| Formula | Symmetry | Method | Remark | ΔH_mix relative to Ge2Si3C3 (Pm) and Ge2Sn3C3 (Pm) [meV/atom] |
|---|---|---|---|---|
| Ge2SnSi2C3 | No. 1 | PBEsol+D3(BJ) | doubtful: it includes the strain energy of another functional's geometry | 35.17 |